Computed values

Task: estimate the HSE result for monoclinic Mn2CoS5O (Cm) (remark: doubtful: it includes the strain energy of another functional's geometry).
Answer: E_mix (ref. Mn2CoO6 and Mn2CoS6, both C2/m) 76.87 meV per atom